Computed values

Calculations on BeZn2SSe2(100) (Imm2) (3.8 Å film) with sX-LDA yield a theoretical smallest valence-to-conduction band gap at the same k-point of 3.532 eV.
Calculations on zircon scandium vanadate(110) (4.8 Å film) with r2SCAN+D3(BJ)-ATM yield an ionization potential (IP) of 8.13 eV.
Calculations on Fe4Ni5 (I4/mmm) with r2SCAN yield a cell length a of 7.622 Å, a c-axis lattice parameter of 3.462 Å, a density of 8.532 g cm⁻³, a mean nearest-neighbour distance of 2.464 Å and a shortest interatomic contact of 2.462 Å.
With r2SCAN, we obtain for BiAlO3(100) (Pnma) (10.8 Å film) an ionization potential (IP) of 5.79 eV.
With r2SCAN, we obtain for neutral interstitial hydrogen (H_i) in MoNi8 (I4/mmm) (27-atom cell) a density of states within about 0.4 eV of the Fermi energy of 1.138 states/eV per atom.
Calculations on BaPtAl2 (R3m) with HSE06 yield a theoretical band-gap energy of 0.00 eV.
With PET-OMat-S (machine-learned potential), we obtain for ordered In0.5Ga0.5AlBP3 (P1) a bulk modulus B of 92 GPa.
Calculations on MoCr(111) (Fd-3m) (13.8 Å film) with PBEsol yield a mean nearest-neighbour distance of 2.455 Å, a height difference between the highest and lowest nuclei in the film of 12.19 Å and a shortest interatomic contact of 2.202 Å.
Calculations on Cd2SSe (I-42d) with HSE12 yield a theoretical max. energy gap near E_F of 2.108 eV and a theoretical ε(lowest unoccupied) − ε(highest occupied) of 2.108 eV.
With HSE06, we obtain for SrGaSb(010) (Pnma) (9.7 Å film) (remark: doubtful: it includes the strain energy of another functional's geometry) a surface energy of 0.67 J m-2.
Calculations on the (001) surface of Pd3Cu2 (P4/mmm) (9.0 Å film) with HSE06 (remark: doubtful) yield a density of states within about 0.2 eV of the Fermi energy of 0.359 states/eV per atom.
With PBEsol, we obtain for PtSnS(100) (Pca21) (12.2 Å film) an EA of 4.65 eV.
Calculations on BaSrSn3O8 (Cm) with rigid-ion Morse (force field) yield a θ_D from the mean sound velocity of 336.2 K.
With DD-RSH-CAM, we obtain for niobium on the gallium site (Nb_Ga) in chalcopyrite AGSe (1 in 8) (remark: doubtful) a theoretical max. energy gap near E_F of 0.978 eV. When undoped AgGaSe2 (I-42d) is measured, the band gap is 1.81 eV (298 K, direct).
Calculations on CoPdNi3 (Cm) with PET-OMat-S (machine-learned potential) yield a G_Hill of 80.27 GPa, an aggregate Young's modulus Y (VRH) of 210.4 GPa, a ν_H of 0.311, a v_L (polycrystal) of 5.510 km s⁻¹, a S-wave velocity of the polycrystalline material of 2.888 km s⁻¹ and a θ_D from the mean sound velocity of 422.6 K.
Calculations on tin on the indium site (Sn_In) (site 1 of 2) in Sc4NiIn3 (P4/mmm) (1 in 12) with r2SCAN (remark: doubtful) yield a net spin magnetic moment per cell of 4.506 Bohr magnetons.
With PBEsol, we obtain for the (110) surface of SrCaAuAg (F-43m) (7.9 Å film) a theoretical band-gap energy of 0.00 eV.
Calculations on ordered Sc0.5In0.5N (Pmma) with LDA (remark: doubtful: it includes the strain energy of another functional's geometry) yield a formation energy from the elements of -1.12 eV/atom.
Calculations on manganese on the iridium site (Mn_Ir) in Mg4IrPtSn2 (P-6m2) (1 in 4) with LDA yield a density of states within about 0.4 eV of the Fermi energy of 0.331 states/eV per atom, an electron spin polarization in an energy window around E_F of -28.81 % and a largest single-site spin moment (m_max) of 2.434 Bohr magnetons.
With LAK, we obtain for Ti4C2AsSe (P-6m2) a density of states within about 0.4 eV of the Fermi energy of 0.434 states/eV per atom.
Calculations on strontium on the barium site (Sr_Ba) in Ba2PdCuAl6 (R-3m) (1 in 8) with r2SCAN yield a cell length a of 6.624 Å, a c-axis lattice parameter of 17.85 Å, a mean dopant–neighbour distance over the 22 closest atoms of 3.802 Å and a volumetric strain based on volume per atom of -0.683 %.
With HSE06, we obtain for the (010) surface of Sr2Cu (C2/m) (4.3 Å film) (remark: doubtful: it includes the strain energy of another functional's geometry) a surface energy of 0.49 J m-2.
Calculations on Ta5Ga3(101) (I4/mcm) (11.3 Å film) with GAM yield a density of states within about 0.2 eV of the Fermi energy of 0.836 states/eV per atom.
Calculations on TiWSi (Pnma) with PBEsol yield a formation energy from the elements of -0.60 eV/atom.
With r2SCAN+SOC, we obtain for MgPtPd4(010) (Cmmm) (5.8 Å film) a density of states within about 0.2 eV of the Fermi energy of 1.130 states/eV per atom.
Calculations on fluorine on the sulfur site (F_S) (site 3 of 3) in ordered ZnS0.5Se0.5 (Pm) (1 in 6) with HSE06 yield a theoretical max. energy gap near E_F of 1.589 eV and a theoretical ε(lowest unoccupied) − ε(highest occupied) of 0.000 eV.
Calculations on platinum on the lead site (Pt_Pb) in B1 lead(II) telluride (1 in 16) with PBEsol+U (remark: doubtful) yield a net spin magnetic moment per cell of 0.494 Bohr magnetons and a largest single-site spin moment (m_max) of 0.113 Bohr magnetons.
Calculations on V11Pt(001) (Immm) (6.2 Å film) with PET-OMAD-S (machine-learned potential) yield a surface energy of 2.91 J m-2.
With r2SCAN, we obtain for germanium on the aluminum site (Ge_Al) (4-fold site) in ordered YCu2Ga0.5Al1.5 (C222) (1 in 9) a cell length a of 5.791 Å, a lattice constant b of 5.838 Å, a c-axis lattice parameter of 10.05 Å, a mean dopant–neighbour distance over the 4 closest atoms of 2.435 Å and a volumetric strain based on volume per atom of -0.159 %.
With PBEsol, we obtain for Sn5Se7 (C2/m) a formation energy from the elements of -0.39 eV/atom.
With HSE06, we obtain for ordered AgIn0.5Ga0.5Te2(100) (I-42m) (12.5 Å film) an EA of 3.81 eV.
With r2SCAN, we obtain for hafnium on the tantalum site (Hf_Ta) (4-fold site) in Ta5B2Ge (Fmmm) (1 in 20) a cell length a of 8.858 Å, a lattice constant b of 8.860 Å, a c-axis lattice parameter of 11.62 Å, a mean dopant–neighbour distance over the 4 closest atoms of 2.511 Å and a volumetric strain based on volume per atom of 0.575 %.